Simulation summary

SnCdSe2 [P4/mmm], In on the Cd site, 1 out of 8 / DFT-r2SCAN / substitution energy: 0.09 eV
MoSSe [P-6m2], V substituting for Mo (next to 6 S), 1 in 8 / MACE-MPA-0+D3(BJ) (machine-learned potential) / substitution energy: 0.18 eV
chalcopyrite AgAlS2 [I-42d], Co on the Ag site, 1 out of 8 / DFT-PBEsol / substitution energy: 1.16 eV
InGa2P2As [P3m1], S substituting for P (next to 4 Ga), 1 in 8 / DFT (LDA) / substitution energy: 0.14 eV
GaN [Cmc2_1], Mg on the Ga site, +1.2% biaxial strain in the (11-20) plane, 1/16 doping / SevenNet-l3i5 (machine-learned potential) / substitution energy: 0.10 eV
Pb2ZrTiO6 [Pmm2], Cl substituting for O (next to 2 Ti), 1 in 24 / DFT-PBEsol / substitution energy: 2.77 eV
wollastonite (CaSiO3) [P-1], In substituting for Si (site 2 of 3), 1 in 6 / MACE-MPA-0 (machine-learned potential) / substitution energy: 6.71 eV
InAl2P2As [P3m1], Se substituting for As, 1 in 9 / DFT-PBE (remark: doubtful: it includes the strain energy of another functional's geometry) / substitution energy: 0.32 eV